Simulation summary

Compound & Symmetry & System & Theory & DOS near EF (about ±0.4 eV) [states/eV per atom] \\
\hline
Pd8AuGe2 & C2/m & - & SG4 & 0.497 \\
Au3Pd4Cr & I4/mmm & NM calculation & LDA & 1.160 \\
Co6MgAs4 & P-6m2 & - & AM05 & 0.694 \\
Mo2CAs & Pmm2 & - & LDA & 0.473 \\